DFT results

[SevenNet-0 (machine-learned potential)] Na9Ag3Sb4O16 (P2, No. 3) (remark: doubtful: the cell and its end members may not have kept one structure): energy relative to the composition-weighted average of Ag3SbO4 and Na3SbO4 in their P4122 forms = -0.062 meV/atom